compound  symmetry  system  theory  remark  result
cuprous phosphate  P-43m  -  MS0  -  electronic density of states near the Fermi level (within about 0.2 eV) 0.251 states/eV per atom
CuRh8  I4/mmm  -  r2SCAN meta-GGA  -  electronic density of states near the Fermi level (within about 0.2 eV) 1.643 states/eV per atom
AlIn3NSb3  P3m1  -  rev-vdW-DF2  -  electronic density of states near the Fermi level (within about 0.2 eV) 0.190 states/eV per atom
Nb3SnGe5  C2  on the lattice of V3SnGe5  r2SCAN meta-GGA  -  electronic density of states near the Fermi level (within about 0.2 eV) 0.370 states/eV per atom
La3Pt2N3P2  I4/mmm  -  HSE06 hybrid DFT  -  electronic density of states near the Fermi level (within about 0.2 eV) 0.208 states/eV per atom
Cu3Ta  Fm-3m  -  r2SCAN meta-GGA  -  electronic density of states near the Fermi level (within about 0.2 eV) 0.351 states/eV per atom; average band velocity magnitude at EF 4.814 10⁵ m/s
AgWSr2O6  C2/m  -  AM05  -  electronic density of states near the Fermi level (within about 0.2 eV) 0.315 states/eV per atom
BiSnInAg3  R3  -  HSE06 hybrid DFT  doubtful  electronic density of states near the Fermi level (within about 0.2 eV) 0.285 states/eV per atom
Al4Ag2PtIr  P4mm  uniaxially strained by +1.5% along [100]  DFT-LDA  -  electronic density of states near the Fermi level (within about 0.2 eV) 0.317 states/eV per atom
CoPt2PdGe2  P-6m2  -  MS1  -  electronic density of states near the Fermi level (within about 0.2 eV) 0.527 states/eV per atom
AgRh7  Fm-3m  (001) in-plane biaxial strain of +2.4%  r2SCAN+rVV10  -  electronic density of states near the Fermi level (within about 0.2 eV) 1.481 states/eV per atom; elastic strain energy 16.45 meV atom⁻¹; average in-plane stress (tensile positive) 7.567 GPa
HfPd8  I4/mmm  -  HSE06 hybrid DFT  -  electronic density of states near the Fermi level (within about 0.2 eV) 0.573 states/eV per atom